* Mg4Nb4FeRu3Ni4 (P-43m): LDA (VWN) D(E) averaged from about 0.4 eV below to about 0.4 eV above EF 0.785 states/eV per atom
* CoPdPt₄ (No. 123), (110) facet, film 7.7 angstroms in thickness: PBEsol work function φ 5.48 eV
* Cd₄S₅Te₂Zn₃ (No. 160), neutral Te on the Cd site (Te_Cd) (site 2 of 4), 42-atom supercell, referenced to the pure elements: PBEsol energy of formation 2.81 eV
* AsGa₂InN₂ (No. 156), neutral As on the In site (As_In) (site 1 of 2), 48-atom supercell, referenced to the pure elements: LDA (remark: doubtful: it includes the strain energy of another functional's geometry) energy of formation 2.43 eV